Computed values

Task: estimate the DD-RSH-CAM result for substitutional Bi on the Zn site (Bi(Zn)) in sphalerite ZnSe (remark: a further charge may be stable; a lower state may be missing).
Answer: q_min (lowest stable charge state) -1 e

Q: What does DFT (PBEsol) give for tetragonal P42/nmc ZrO₂ (epitaxially strained to the (011) plane of the polar phase at +3% biaxial strain, in its own lowest-energy orientation) (remark: not checked against measurements; the tetragonal cell is distorted, and is tetragonal only on average)?
A: The theoretical bandgap is 3.76 eV.

Task: estimate the r2SCAN+rVV10 result for AsGaIn≡As• near Al₂O₃ on As-terminated In₀.₅Ga₀.₅As(001) (1.4 Å into the In0.5Ga0.5As from interface 2, the lower As-terminated (001) face of In0.5Ga0.5As against Al2O3, total charge 0, reaction: among the atoms of As-Cl + H2O, a step that breaks As-Cl, Al-O, Al-O and O-H and forms As-O, O-H, O-Al, Al-Cl and Al-O) (remark: one path at one site in one model; an end point may not be fully relaxed; the path dips below its start; not checked against measurements).
Answer: initial state (IS) energy with the noninteracting neutral passivated defect and H₂O gas molecule as the reference -0.90 eV

Task: estimate the r2SCAN meta-GGA result for H interstitial near the Si(110) interface with SiO₂ (d = 3.0 Å from interface 2 into a-SiO₂, bonding: 1 O (q = +1), 1 Si (q = -1)) (remark: one site in one model; one charge is only metastable; its rebonding leaves an atom further out short of a bond; the H stays a proton, with its electrons on the stack's own atoms; its depth differs with its charge; the same calculation in HSE06 missed its lab check).
Answer: E(0/-1) − EV, with EV of Si 0.84 eV

Task: estimate the DFT-LDA result for Sc-doped tetragonal (P42/nmc) ZrO₂ with Sc on 12.5% of cation sites and compensating vacancies on 3.12% of O sites (-2% biaxial strain relative to the polar phase's (001) plane, lowest-energy orientation for this phase, one Zr₂₈Sc₄O₆₂ SQS cell) (remark: not checked against measurements).
Answer: orientationally averaged ε∞ 5.50

Q: What does PBEsol ΔSCF on r2SCAN+rVV10 geometries give for a Si atom (bonded to 3 Cl, and to N of the surface) of intact adsorbed Si2Cl6 on clean (100) facet of the cubic polymorph of TaN (distorted structure) (at a coverage of 0.65/nm²) (remark: not checked against measurements; the thin slab distorts; the surface is metastable, as it has a lower form; partly dissociated, with a bond stretched by over 18%; the slab is probably too thin, so it may be 0.4 eV off)?
A: The Si 2p3/2 binding energy shift with respect to Si bound to 3 Cl and another Si in gaseous Si₂Cl₆ (adsorbate-free surface's work function added) is -4.55 eV.

Task: estimate the RPBE on r2SCAN+rVV10 geometries result for isolated Cd atom on defective free-standing ML GaSe (one V_Se, upper face) (remark: not checked against measurements).
Answer: Eb(top→bottom) through the sheet, referenced to the landing site 1.65 eV and Eb(bottom→top) through the sheet, referenced to the landing site 1.61 eV

Task: estimate the collision-limit rate theory on CCSD(T)//ωB97X-D3(BJ) result for the protolytic elimination of HF from Ti(NH₂)₂F₂ + NH₃ to form Ti(NH₂)₃F in the gas phase (remark: the same calculation in ωB97M-V missed its lab check on rates; no saddle was found, and the real rate may be far lower).
Answer: base-10 logarithm of an upper limit to the limiting high-pressure rate constant k∞ in cm³ molecule⁻¹ s⁻¹ at 100 °C -23.1, base-10 logarithm of an upper limit to the limiting high-pressure rate constant k∞ in cm³ molecule⁻¹ s⁻¹ at 200 °C -20.2, base-10 logarithm of an upper limit to the limiting high-pressure rate constant k∞ in cm³ molecule⁻¹ s⁻¹ at 300 °C -18.3 and base-10 logarithm of an upper limit to the limiting high-pressure rate constant k∞ in cm³ molecule⁻¹ s⁻¹ at 400 °C -16.9

Task: estimate the r2SCAN with half a core hole result for an O atom (neighbours Zn at 1.95 Å (which has 3 O), Zn at 1.96 Å (4 O), Zn at 1.98 Å (5 O), Zn at 1.99 Å (4 O); 2.65 Å from the defect) at an O vacancy (charge 0; the missing O was bonded to 1 Ga and 3 Zn; nearest metals Zn at 1.4 Å, Ga at 1.7 Å, Zn at 1.9 Å, Zn at 2.4 Å and Zn at 3.4 Å) in amorphous Ga-Zn oxide (Ga:Zn = 1:2) (1 eV broadening, energy scale calibrated to ZnO's measured peak) (remark: such values missed their lab check; a learned potential made the glass).
Answer: O K-edge onset energy (σ = 0.25 Mb) 531.80 eV, absorption-weighted mean photon energy ⟨E⟩ at the O K edge from 528 to 548 eV 539.06 eV, O K-edge XANES peak energy (peak 1 of 3) 534.3 eV, O K-edge absorption peak energy (2nd of 3 peaks) 537.9 eV and O K-edge absorption peak energy (3rd of 3 peaks) 543.5 eV

Q: What does r2SCAN meta-GGA give for an O atom (bonded to 1 In and 3 Zn; 3.70 Å from the defect) at an O vacancy with one H 4.0 Å away (charge -1; as H on metal; the missing O was bonded to 2 In and 1 Ga; the metals nearest to the vacant site are Zn at 1.7 Å, In at 2.0 Å, In at 2.5 Å, Zn at 3.0 Å and Ga at 3.5 Å) in amorphous InGaZnO4 (cooled at 270 K/ps) (remark: not checked against measurements; a learned potential made the glass; it may ionize in a larger cell; metals trap two of the electrons, and in HSE06 such forms are almost never as stable as charge +1; without the cell's charged background, about 0.2 eV higher per unit of positive charge; with the core hole its sign may differ)?
A: The O 1s binding energy shift in the initial-state approximation, relative to the O mean in the pristine film is -0.08 eV and the initial-state contribution to the O 1s binding energy shift, referenced to the same atom with no defect present is -0.48 eV.

Q: What does ωB97M-V//ωB97X-D3(BJ) give for the gas-phase abstraction Cu(P(CH3)3)Cp + O → Cu(P(CH2)(CH3)2)Cp + OH (remark: this method missed its lab check on activation energies; the saddle lies below the separated products)?
A: The activation enthalpy ΔH‡ at 298 K for the triplet pathway from isolated reactants is -88.5 kJ mol⁻¹.

Q: What does r2SCAN+rVV10 give for the band of the skeletal bend at CH bonded to two C and Hf (mixed with the bend of CH bonded to two C and Hf; the higher in wavenumber of 2 such; 3 modes per cell) at the reacting site after the step O-Hf(C5H5)2Cl* + H2O → O-Hf(C5H5)2(OH)* + HCl (earlier: HfCp2Cl2 binds at O-H and loses Cl as HCl) on hydroxylated (101) face of α-cristobalite SiO₂ with 4.9 OH nm⁻² present as single silanols (supercell cross-section 1.6 nm²) (remark: such values missed their lab check in r2SCAN+rVV10; the product may have lower forms)?
A: The intensity-weighted mean harmonic frequency is 861 cm⁻¹.

Task: estimate the r2SCAN with HSE06 band edges result for Ag in an interstitial position (Agᵢ) in c-BN (remark: a lower state may be missing; not converged with the cell's size; the guest may have taken a host atom's site).
Answer: E_ZPL (hole capture, initial charge -1) 3.04 eV, lattice reorganization energy λ (h⁺ capture, initial q = -1) 0.61 eV, mean energy of the phonons coupled to hole capture by a centre of charge -1 125 meV, Huang–Rhys factor S (lower bound, hole capture, q = -1) 4.9, classical energy barrier for hole capture by multiphonon emission at charge -1 2.44 eV and full width at half maximum of the emission band at 300 K for hole capture at charge -1 0.65 eV

Q: What does rev-vdW-DF2 give for dissociation of adsorbed cyclo[C(O)CHCH₂CHCHCHCHCH] into cyclo[C(O)CCH₂CHCHCHCHCH]* and H* on Rh(100)?
A: The carbon-hydrogen distance in the activated complex (bond being broken) is 1.63 Å, the TS imaginary mode frequency with a frozen slab (absolute value) is 792 cm⁻¹, the net atomic Bader charges summed over the adsorbate in the transition state is -0.69 e and the zero-point energy correction to the forward activation energy is -0.22 eV.

Task: estimate the PBEsol ΔSCF on r2SCAN+rVV10 geometries result for a surface O atom (bonded to 2 H and Hf; donating an H bond to O; 0.3 Å above the adsorbate-free surface's top heavy atom; one of 2 alike) beside intact adsorbed hexafluoroacetylacetone (enol) on hydroxylated monoclinic HfO2(-111), with 2.3 terminal OH, 2.3 bridging OH and 2.3 H2O per nm² (coverage 0.76 per nm²) (remark: its lab check passed, but had no case like this; at best metastable, as a reacted form is lower; a bond of the surface opens).
Answer: BE(O 1s) relative to E_vac of the surface prior to adsorption (single-line experimental calibration) 538.06 eV and O 1s binding energy shift relative to the substrate peak 3.18 eV

Task: estimate the r2SCAN meta-GGA result for hydrogen interstitial near the interface between orthorhombic Hf₀.₅Zr₀.₅O₂(100) and amorphous Al₂O₃ (interface 1, 6.4 Å deep in orthorhombic Hf₀.₅Zr₀.₅O₂, binds 1 O when in charge state +1 and 1 Hf + 2 Zr when in charge state -1) (remark: one site in one model; the same calculation in HSE06 missed its lab check).
Answer: ε(+1/-1) − E_VBM (orthorhombic Hf₀.₅Zr₀.₅O₂) 3.07 eV